DFT results

[vdW-DF] B11 AuTi, +1.6% [001] uniaxial strain, lateral dimensions fixed: DOS within ~0.2 eV of E_F = 0.556 states/eV per atom, mean magnitude of the group velocity on the Fermi surface = 3.928 10⁵ m/s
[r²SCAN] MoNbW5 (Cm), (001) biaxial strain, ε = -1.5%: lattice constant a = 7.691 Å, b-axis lattice constant = 4.438 Å, unit cell dimension c = 7.014 Å, D_calc = 16.51 g/cm3, ⟨d_NN⟩ = 2.721 Å, minimum first-shell distance around Nb = 2.732 Å